Simulation summary

H incorporated interstitially just under the mixed Ni–Si termination of NiSi(010) (lattice parameters b < a < c, adsorbed H at 10.4 atoms/nm² (6 per cell), the weakest-bound one placed in its lowest-energy site 2.15 to 4.3 Å deep, others left on the surface) was studied in r²SCAN+rVV10 on rescaled rev-vdW-DF2 geometries (remark: the same calculation in rev-vdW-DF2 missed its lab check on pure metals), where its energy relative to adsorbed H equals 1.08 eV.
subsurface hydrogen occupying an interstitial position in Si-terminated ZrSi$_2$(021) (axes c < a < b, the most weakly bound atom of an adsorbed layer of 9.8 H atoms/nm² (6 per cell), with the others left on the surface, most stable site up to 2.58 Å deep) was studied in RPBE on rescaled rev-vdW-DF2 geometries (remark: the same calculation in rev-vdW-DF2 missed its lab check on pure metals), where its energy relative to adsorbed H equals 0.97 eV.
Within r²SCAN+rVV10 on rescaled rev-vdW-DF2 geometries, subsurface interstitial H in the TiN(100) slab (most favorable subsurface site in the top 2.15 Å for the most weakly adsorbed atom at a coverage of 9.8 H atoms per nm² (7 per supercell), the rest left on the surface) (remark: the same calculation in rev-vdW-DF2 missed its lab check on pure metals; metastable, as a structure with two adatoms bonded lies lower; reference state: metastable, as a structure with two adatoms bonded lies lower) is found to have an energy relative to adsorbed H of 0.99 eV.